First-principles data

1. HCl-modified H-Si(111) (originally one H on each top Si, 5.2 HCl/nm² added), recoil ejection of SiCl3 from the surface, individual trajectory after a 6.102 eV surface-normal kick toward the vacuum on SiCl<sub>3</sub> as a whole, linked to the slab by 1 Si–Si bond, its Si located 1.72 Å below the uppermost atom, 1.15 nm² cell at 0 K: r2SCAN molecular dynamics mag. moment on the SiCl<sub>3</sub> (atomic spheres, 18.39 fs) 0.00 μB, mag. moment on the SiCl<sub>3</sub> (atomic spheres, 35.99 fs) 0.00 μB, mag. moment on the SiCl<sub>3</sub> (atomic spheres, 55.79 fs) 0.00 μB, mag. moment on the SiCl<sub>3</sub> (atomic spheres, 77.79 fs) 0.00 μB, mag. moment on the SiCl<sub>3</sub> (atomic spheres, 104.19 fs) 0.00 μB, mag. moment on the SiCl<sub>3</sub> (atomic spheres, 137.19 fs) 0.00 μB
2. a-InGaZnO<sub>4</sub> cooled at a rate of 270 × 10¹² K/s, Ga atom (bonded to 4 O; 3.92 Å from the defect) at an O vacancy (charge 0; the missing O was bonded to 2 In and 1 Ga; nearest metals Ga at 1.1 Å, In at 2.0 Å, In at 3.0 Å, Zn at 3.2 Å and In at 3.6 Å): r²SCAN (remark: not checked against measurements; a learned potential made the glass; includes a lasting rearrangement of the glass; with the core hole its sign may differ) ΔE<sub>B</sub>(Ga 1s, initial state) with respect to the pristine-film Ga average -0.23 eV, initial-state contribution to the Ga 1s binding energy shift, referenced to the same atom with no defect present -0.14 eV
3. SiHF<sub>3</sub>* → SiHF<sub>2</sub>* + F* on the Si-terminated Mo<sub>3</sub>Si(110) surface: harmonic transition-state theory on optB88-vdW//rev-vdW-DF2 (remark: the same calculation in rev-vdW-DF2 missed its lab check on barriers) log10 of the forward rate coefficient in s⁻¹ at 200 °C 5.6, log10 of the forward rate coefficient in s⁻¹ at 300 °C 6.9, log10 of the forward rate coefficient in s⁻¹ at 400 °C 7.9, common logarithm of the rate constant of the back reaction in s⁻¹ per site, at 300 °C and unit coverages 6.6, log10 of the probability of reaction per surface impingement from the gas at 300 °C -3.4
4. the gas-phase dissociative electron attachment e⁻ + AlMe(NEtMe) → AlMe + NEtMe⁻: ωB97M-V//ωB97X-D3(BJ) (remark: not checked against measurements) E<sub>th</sub> (thermochemical, 0 K) 1.61 eV
5. clean (10-10)-oriented GaN surface, reaction SiH4(g) → SiH3* + H* (dissociative adsorption; SiH3 goes to the N atom and H to the Ga atom) at two bonded surface atoms (bare Ga and bare N), surface cell area 1.32 nm²: r2SCAN+rVV10 (remark: this method missed its lab check on barriers) transition-state energy relative to the adsorbed state 0.19 eV, transition-state energy relative to the separated reactants -0.29 eV, reverse reaction barrier 2.24 eV, max(E<sub>j</sub> − E<sub>i</sub>) over all states i and later states j of the reaction path 0.19 eV
6. the reaction MoH2Cp2(g) + 4 CH3CH2OH(g) → Mo(s) + 4 CH3CHO(g) + 5 C2H4(g): ωB97M(2) with measured sublimation enthalpies (remark: the same calculation in ωB97M-V missed its lab check) reaction enthalpy at 298 K 3.18 eV
7. the gas-phase dissociative electron attachment e⁻ + P(OEt)3 → P(OEt)2 + OEt⁻: ωB97M-V//ωB97X-D3(BJ) (remark: not checked against measurements) E<sub>th</sub> (thermochemical, 0 K) 2.39 eV
8. aqueous-phase ligand substitution [Fe(H<sub>2</sub>O)<sub>6</sub>]²⁺ + C<sub>2</sub>O<sub>4</sub>²⁻ → [Fe(C<sub>2</sub>O<sub>4</sub>)(H<sub>2</sub>O)<sub>4</sub>] + 2 H<sub>2</sub>O, ligand, in any protonation state: oxalate: ωB97M-V/SMD//B3LYP-D4 with 12 explicit outer waters (remark: this method missed its lab check; the method's mean absolute error on like measurements is 1.8 log units) log10 of the association constant at 25 °C 6.3, standard Gibbs free energy of reaction at 25 °C -35.8 kJ/mol
9. AlN, interstitial molybdenum: DD-RSH-CAM (remark: the guest may have taken a host atom's site) Mo–N nearest-neighbour bond length for charge +5 1.78 Å, Mo–N nearest-neighbour bond length for charge +4 1.90 Å
10. loss of one H atom from adsorbed Rh(CH<sub>2</sub>CHCH<sub>2</sub>)<sub>3</sub> to the Rh(111) surface, leaving Rh(CH<sub>2</sub>CHCH<sub>2</sub>)<sub>2</sub>(CH<sub>2</sub>CHCH)* and H*, at a NH precoverage of 3.8 per nm², 1.57 nm² surface supercell: optB88-vdW//rev-vdW-DF2 (remark: the same calculation in rev-vdW-DF2 missed its lab check on clean surfaces' barriers; any barrier to entering the layer is left out) saddle-point energy with respect to the gaseous reactant -0.09 eV
11. isolated system of one neutral indium atom and one neutral bismuth atom, head-on approach along the lowest potential curve found, at the stated c.m. energy: scalar-relativistic r2SCAN (remark: not checked against measurements; lacks spin-orbit coupling, which matters here) distance of closest approach r<sub>0</sub> at E = 1 eV 2.191 Å, distance of closest approach r<sub>0</sub> at E = 3 eV 2.046 Å, distance of closest approach r<sub>0</sub> at E = 10 eV 1.815 Å, distance of closest approach r<sub>0</sub> at E = 30 eV 1.568 Å, distance of closest approach r<sub>0</sub> at E = 100 eV 1.287 Å
12. amorphous MoO<sub>3</sub> with 4.1 OH/nm² (model of the native oxide on Mo), reaction O-H* + Hf(NMe2)4 → O-Hf(NMe2)3* + HNMe2 (Hf(NMe2)4 = tetrakis(dimethylamido)hafnium) at a full inhibitor layer of butanethiol (bound by BuSH + OH* → C4H9S* + H2O; 4.1 per nm²), less one molecule per cell,, 1.46 nm² surface unit cell: optB88-vdW//r2SCAN+rVV10 (remark: not checked against measurements; one patch of a glass that a learned potential made) ΔE<sub>rxn</sub> (separated reactants → adsorbed products) -2.70 eV, energy of the separated products relative to the separated reactants -1.41 eV
13. β-Si<sub>3</sub>N<sub>4</sub>(0001) surface terminated with 6.0 NH<sub>2</sub> and 6.0 NH per nm², band of the Mo-N stretch of N bonded to Mo and Si (mixed with the twist of NH2 bonded to two Si; one mode per cell) at the reacting site after the step N-H* + MoCl5 → N-MoCl4* + HCl, 1.5 nm² supercell: rev-vdW-DF2 (remark: not checked against measurements; the product may have lower forms) I<sub>IR</sub> per cell (E ⊥ surface) 170 km/mol
14. polar Pca2₁ phase of ZrO<sub>2</sub> with 6.25 cat.% Ce, 0 GPa, one Zr<sub>30</sub>Ce<sub>2</sub>O<sub>64</sub> quasirandom supercell, spatially uniform +P to −P switching, tetragonal pathway: PBEsol (remark: not checked against measurements) switching barrier E<sub>b</sub> 31.5 meV per formula unit, ΔE(reversed − initial), same dopant site occupancy 2.5 meV per formula unit, ferroelectric polarization P<sub>s</sub> along c, half of the total reversal 2P_s 51.5 μC cm⁻²
15. pristine (100) surface of TiN, reaction Ru(dmbd)(CO)3 → Ru(CO)3* + dmbd* (Ru(dmbd)(CO)3 = tricarbonyl(2,3-dimethylbutadiene)ruthenium) at a full inhibitor layer of trimethoxy(propyl)silane (bound by Si(nPr)(OMe)3 → SiC5H13O2* + CH3O*; 1.7 per nm²), less one molecule per cell,, 1.78 nm² periodic slab, gas held at 10 Pa: transition-state theory on r2SCAN+rVV10 (remark: not checked against measurements; a by-product's leaving isn't counted; an unconfirmed saddle; its electronic state is in doubt; with estimated vibrations) log10 of the site-normalised net rate (s⁻¹) at 150 °C, parallel reactions not considered -1.7, log10 of the site-normalised net rate (s⁻¹) at 250 °C, parallel reactions not considered 0.9, log10 of the site-normalised net rate (s⁻¹) at 350 °C, parallel reactions not considered 0.6
16. reaction Ru(CH2CHCH2)2(cod)* + O* → Ru(CH2CHCH2)2* + cyclo[CH(O)CH2CH2CHCHCH2CH2CH]* on Ru(0001), cod: 1,5-cyclooctadiene: harmonic transition-state theory on RPBE//rev-vdW-DF2 (remark: only an estimate, as no saddle converged) log10 k<sub>fwd</sub> (s⁻¹ per site, unit coverages) at 200 °C -0.8, log10 k<sub>fwd</sub> (s⁻¹ per site, unit coverages) at 300 °C 2.1, log10 k<sub>fwd</sub> (s⁻¹ per site, unit coverages) at 400 °C 4.1, common logarithm of the rate constant of the back reaction in s⁻¹ per site, at 300 °C and unit coverages -1.1